At the PET-OMat-S+D3(BJ) (machine-learned potential) level, a two-dimensional structure of As4Se3S3 shows an enthalpy of mixing from the two-dimensional end members As2S3 and As2Se3 of the same structure type of 2.601 meV atom⁻¹.